DFT results

Compound	Space group	Case	Method	Remark	Surface energy γ [J/m²]
BaSbAs	No. 156	(11-20) face, 7.2 Å film	HSE06 hybrid DFT	doubtful: it includes the strain energy of another functional's geometry	0.30
rocksaline MgMoN2	-	(11-20) face, 7.2 Å film	DFT (PBEsol)	-	3.42
Cu2GeS3	Imm2	(010) surface, 5.5 Å film	r2SCAN meta-GGA	-	0.41
Pt3S2Se2Te2	No. 12	(110) face, 11.0 Å film	HSE06 hybrid DFT	doubtful: it includes the strain energy of another functional's geometry	0.84
MoCr4	I4/m	(110) surface, 9.1 Å film	DFT (PBEsol)	-	3.68
Y6Bi3TeSe2	C2/m	(010) surface, 12.8 Å film	HSE06 hybrid DFT	doubtful: it includes the strain energy of another functional's geometry	0.95
cesium actinium fluoride CsAc2F7	No. 65	(100) face, 11.6 Å film	HSE06 hybrid DFT	-	0.33
rubidium thallium iodide RbTlI2	No. 166	(10-10) face, 8.7 Å film	r2SCAN meta-GGA	-	0.20